At the HISS level, O_i point defect near the interface of a-Al2O3 on a-SiO2 (at a depth of 2.0 Å in amorphous Al2O3 from interface 1, bonded to 1 Al + 1 O for q = +1 and to 3 Al for q = -2) (remark: one site in one model; includes a wider rearrangement of the stack; not converged with the cell's size; the same calculation in HSE06 missed its lab check) shows a +1/0 CTL referenced to the VBM of amorphous Al2O3 of 1.27 eV.